DFT results

The 98 O atoms in amorphous indium gallium zinc oxide with an atomic ratio of In:Ga:Zn = 3:1:1 (defect-free, melt-quenched sample 5) was studied in DFT (r2SCAN) (remark: not checked against measurements; a learned potential made the glass), where its average initial-state chemical shift in O 1s binding energy for the 20 atoms coordinated to 2 In and 1 Ga, with respect to the mean over all oxygen atoms equals -0.07 eV, its average initial-state chemical shift in O 1s binding energy for the 4 atoms coordinated to 2 In and 2 Ga, with respect to the mean over all oxygen atoms equals 0.35 eV, its initial-state ⟨ΔE_B⟩ for O 1s (6 sites coordinated by 2 In, 1 Ga and 1 Zn, relative to ⟨E_B⟩ of all O sites) equals 0.23 eV, its average initial-state chemical shift in O 1s binding energy for the 5 atoms coordinated to 2 In and 1 Zn, with respect to the mean over all oxygen atoms equals -0.09 eV, its average initial-state chemical shift in O 1s binding energy for the 5 atoms coordinated to 2 In and 2 Zn, with respect to the mean over all oxygen atoms equals -0.01 eV and its average initial-state O 1s binding energy shift of the 13 atoms coordinated by 3 In, relative to the average over all O atoms equals -0.28 eV.
Within DFT (r2SCAN), the 14 O atoms (those within 4 Å of the defect) at an O vacancy (charge 0; the missing O was bonded to 1 In and 2 Ga; nearest metals In at 1.5 Å, Ga at 1.9 Å, In at 3.2 Å, Ga at 3.2 Å and Ga at 3.4 Å) in amorphous In-Ga oxide (In:Ga = 2:1) (remark: not checked against measurements; a learned potential made the glass; includes a lasting rearrangement of the glass) is found to have an average O 1s XPS binding-energy shift (initial-state approximation, referenced to the same atoms without the defect) of -0.08 eV.
The 13 non-hydroxyl O atoms (those within 4 Å of the defect) at interstitial H (charge -1; as a hydroxyl; nearest metals Zn at 2.3 Å, Ga at 2.5 Å, In at 2.7 Å, In at 3.0 Å and Ga at 3.1 Å) in amorphous indium gallium zinc oxide with an atomic ratio of In:Ga:Zn = 2:3:1 was studied in DFT (r2SCAN) (remark: not checked against measurements; a learned potential made the glass; it may ionize in a larger cell; metals trap two of the electrons, and in HSE06 such forms are almost never as stable as charge +1; includes a lasting rearrangement of the glass; without the cell's charged background, about 0.2 eV higher per unit of positive charge), where its average O 1s XPS binding-energy shift (initial-state approximation, referenced to the same atoms without the defect) equals -0.03 eV.
The 12 non-hydroxyl O atoms (those within 4 Å of the defect) at interstitial H (charge -1; as a hydroxyl; nearest metals Ga at 2.3 Å, Ga at 2.5 Å, In at 2.6 Å, In at 3.1 Å and In at 3.2 Å) in amorphous indium gallium zinc oxide with an atomic ratio of In:Ga:Zn = 3:2:1 was studied in DFT (r2SCAN) (remark: not checked against measurements; a learned potential made the glass; metals trap two of the electrons, and in HSE06 such forms are almost never as stable as charge +1; includes a lasting rearrangement of the glass; without the cell's charged background, about 0.2 eV higher per unit of positive charge), where its average O 1s XPS binding-energy shift (initial-state approximation, referenced to the same atoms without the defect) equals -0.22 eV.
Within DFT (r2SCAN), the 13 O atoms (those within 4 Å of the defect) at interstitial H (charge -1; as H on metal; nearest metals Zn at 1.7 Å, Ga at 1.7 Å, Zn at 2.7 Å, Zn at 3.0 Å and Zn at 3.1 Å) in amorphous Ga-Zn oxide (Ga:Zn = 1:2) (remark: not checked against measurements; a learned potential made the glass; usually not the lowest form at this charge; without the cell's charged background, about 0.2 eV higher per unit of positive charge) is found to have an average O 1s XPS binding-energy shift (initial-state approximation, referenced to the same atoms without the defect) of 0.12 eV.
Within DFT (r2SCAN), the 12 non-hydroxyl O atoms (those within 4 Å of the defect) at interstitial H (charge -1; as a hydroxyl; nearest metals Ga at 2.3 Å, Ga at 2.5 Å, Ga at 2.6 Å, Zn at 2.6 Å and In at 2.6 Å) in amorphous indium gallium zinc oxide with an atomic ratio of In:Ga:Zn = 2:1:2 (remark: not checked against measurements; a learned potential made the glass; metals trap two of the electrons, and in HSE06 such forms are almost never as stable as charge +1; includes a lasting rearrangement of the glass; without the cell's charged background, about 0.2 eV higher per unit of positive charge) is found to have an average O 1s XPS binding-energy shift (initial-state approximation, referenced to the same atoms without the defect) of -0.10 eV.
Within DFT (r2SCAN), the 11 O atoms (those within 4 Å of the defect) at an O vacancy (charge 0; the missing O was bonded to 1 Ga and 2 Zn; nearest metals Ga at 1.5 Å, Zn at 1.6 Å, Zn at 1.7 Å, Zn at 3.5 Å and Zn at 3.6 Å) in amorphous Ga-Zn oxide (Ga:Zn = 1:1) (remark: not checked against measurements; a learned potential made the glass) is found to have an average O 1s XPS binding-energy shift (initial-state approximation, referenced to the same atoms without the defect) of 0.00 eV.
The 13 O atoms (those within 4 Å of the defect) at an O vacancy holding one H (charge -1; as H on metal; the missing O was bonded to 3 Ga; nearest metals Ga at 1.4 Å, Ga at 1.9 Å, Ga at 2.0 Å, Ga at 3.2 Å and Ga at 3.5 Å) in amorphous InGaO_x (In/Ga = 1/5) was studied in DFT (r2SCAN) (remark: not checked against measurements; a learned potential made the glass; metals trap two of the electrons, and in HSE06 such forms are almost never as stable as charge +1; without the cell's charged background, about 0.2 eV higher per unit of positive charge), where its average O 1s XPS binding-energy shift (initial-state approximation, referenced to the same atoms without the defect) equals -0.07 eV.
The 13 O atoms (those within 4 Å of the defect) at an O vacancy holding one H (charge +1; as H on metal; the missing O was bonded to 2 Ga and 1 Zn; nearest metals Ga at 1.7 Å, Zn at 2.0 Å, Ga at 2.5 Å, Zn at 2.9 Å and Ga at 3.1 Å) in amorphous GaZnO_x (Ga/Zn = 2/1) was studied in DFT (r2SCAN) (remark: not checked against measurements; a learned potential made the glass; includes a lasting rearrangement of the glass; without the cell's charged background, about 0.2 eV higher per unit of positive charge), where its average O 1s XPS binding-energy shift (initial-state approximation, referenced to the same atoms without the defect) equals -0.02 eV.
Within DFT (r2SCAN), the 13 O atoms (those within 4 Å of the defect) at an O vacancy holding one H (charge -1; as H on metal; the missing O was bonded to 2 In and 2 Zn; nearest metals Zn at 1.9 Å, In at 2.1 Å, In at 2.3 Å, Zn at 2.7 Å and Zn at 3.2 Å) in amorphous InZnO_x (In/Zn = 1/2) (remark: not checked against measurements; a learned potential made the glass; it may ionize in a larger cell; metals trap two of the electrons, and in HSE06 such forms are almost never as stable as charge +1; without the cell's charged background, about 0.2 eV higher per unit of positive charge) is found to have an average O 1s XPS binding-energy shift (initial-state approximation, referenced to the same atoms without the defect) of 0.02 eV.
The 15 O atoms (those within 4 Å of the defect) at an O vacancy (charge +2; the missing O was bonded to 3 Ga; nearest metals Ga at 1.6 Å, Ga at 2.1 Å, Ga at 2.2 Å, Ga at 3.1 Å and Ga at 3.3 Å) in non-crystalline Ga2O3 was studied in DFT (r2SCAN) (remark: not checked against measurements; a learned potential made the glass; includes a lasting rearrangement of the glass; without the cell's charged background, about 0.2 eV higher per unit of positive charge), where its average O 1s XPS binding-energy shift (initial-state approximation, referenced to the same atoms without the defect) equals 0.02 eV.
The 17 O atoms (those within 4 Å of the defect) at an O vacancy holding two H (charge 0; as two H on metals; the missing O was bonded to 1 Ga and 3 Zn; nearest metals Zn at 1.7 Å, Zn at 2.0 Å, Ga at 2.3 Å, Zn at 2.9 Å and Ga at 3.2 Å) in amorphous indium gallium zinc oxide with an atomic ratio of In:Ga:Zn = 1:3:2 was studied in DFT (r2SCAN) (remark: not checked against measurements; a learned potential made the glass), where its average O 1s XPS binding-energy shift (initial-state approximation, referenced to the same atoms without the defect) equals -0.04 eV.
The 12 non-hydroxyl O atoms (those within 4 Å of the defect) at interstitial H (charge -1; as a hydroxyl; nearest metals Ga at 2.3 Å, Zn at 2.6 Å, In at 2.7 Å, Ga at 2.8 Å and In at 2.8 Å) in amorphous In-Ga-Zn oxide (In:Ga:Zn = 3:1:2) was studied in DFT (r2SCAN) (remark: not checked against measurements; a learned potential made the glass; it may ionize in a larger cell; metals trap two of the electrons, and in HSE06 such forms are almost never as stable as charge +1; without the cell's charged background, about 0.2 eV higher per unit of positive charge), where its average O 1s XPS binding-energy shift (initial-state approximation, referenced to the same atoms without the defect) equals -0.09 eV.
The 11 O atoms (those within 4 Å of the defect) at an O vacancy (charge 0; the missing O was bonded to 3 In and 1 Zn; nearest metals Zn at 1.5 Å, In at 2.1 Å, In at 2.1 Å, In at 2.6 Å and In at 3.5 Å) in amorphous indium gallium zinc oxide with an atomic ratio of In:Ga:Zn = 2:1:1 was studied in DFT (r2SCAN) (remark: not checked against measurements; a learned potential made the glass; it may ionize in a larger cell), where its average O 1s XPS binding-energy shift (initial-state approximation, referenced to the same atoms without the defect) equals 0.10 eV.
Within DFT (r2SCAN), the 15 non-hydroxyl O atoms (those within 4 Å of the defect) at interstitial H (charge +1; as a hydroxyl; nearest metals Ga at 2.3 Å, Ga at 2.7 Å, In at 2.7 Å, Ga at 2.8 Å and Ga at 2.9 Å) in amorphous InGaO_x (In/Ga = 1/2) (remark: not checked against measurements; a learned potential made the glass; includes a lasting rearrangement of the glass; without the cell's charged background, about 0.2 eV higher per unit of positive charge) is found to have an average O 1s XPS binding-energy shift (initial-state approximation, referenced to the same atoms without the defect) of 0.02 eV.
Within DFT (r2SCAN), the 11 O atoms (those within 4 Å of the defect) at an O vacancy holding one H (charge +1; as H on metal; the missing O was bonded to 3 Ga; nearest metals Ga at 1.6 Å, Ga at 1.9 Å, Ga at 2.3 Å, Ga at 3.2 Å and Ga at 3.6 Å) in amorphous GaZnO_x (Ga/Zn = 5/1) (remark: not checked against measurements; a learned potential made the glass; includes a lasting rearrangement of the glass; without the cell's charged background, about 0.2 eV higher per unit of positive charge) is found to have an average O 1s XPS binding-energy shift (initial-state approximation, referenced to the same atoms without the defect) of 0.10 eV.